Calculations on an O vacancy with added NH near the interface of amorphous HfO2 on amorphous InGa3Zn2O8 (0.7 Å into the amorphous InGa3Zn2O8 from interface 1) with TASK (remark: one site in one model; a metastable level in HSE06; the glass itself may hold the carrier; the passivant doesn't stay bonded at the defect; the same calculation in HSE06 missed its lab check) yield a +1/0 CTL referenced to the VBM of amorphous InGa3Zn2O8 of 0.22 eV.
Calculations on V_O defect in the interface region of a-Al2O3 on a-InGa3Zn2O8 (5.0 Å into the amorphous InGa3Zn2O8 from interface 1, at a site bonded to 2 Ga + 2 Zn) with HSE06 (remark: one site in one model; one charge is only metastable; the glass itself may hold the carrier; includes a wider rearrangement of the stack; not converged with the cell's size; a lower structure may be missing; this method missed its lab check) yield a +2/+1 CTL referenced to the VBM of amorphous InGa3Zn2O8 of 3.02 eV, a (+2/+1) charge transition level below the CBM of amorphous InGa3Zn2O8 of -0.16 eV, a +2/+1 CTL referenced to the VBM of amorphous Al2O3 of 2.79 eV and a (+2/+1) charge transition level below the CBM of amorphous Al2O3 of 2.65 eV.